DFT results

SevenNet-l3i5 (machine-learned potential) gives spinel MgO<sub>4</sub>Ti<sub>2</sub> (at 10 GPa) a volume per atom of 11 Å³ per atom.
PBEsol predicts that ZrTiO4 (Cm) (+2.4% biaxial strain in the (010) plane) has a volume per atom of 14 Å³ per atom.